First-principles data

Pt₃Ta₂S₈ (Pbam, #55), at 300 K
functional: r2SCAN
lattice thermal conductivity κ_L in the a direction: 4.6 W/m-K
lattice thermal conductivity along the b axis: 3.2 W/m-K
lattice thermal conductivity κ_l in the c direction: 39 W/m-K

Ti₈ON₇ (Fm3̄m, #225), at 300 K
functional: r2SCAN
wavenumber below which vibrational modes carry 50% of the heat current: 133 cm^-1
wavenumber below which vibrational modes carry 90% of the heat current: 203 cm^-1